Calculated properties

FeGaO₃ (gallium ferrite) (C2/m) | HSE | ΔE_f -1.84 eV atom⁻¹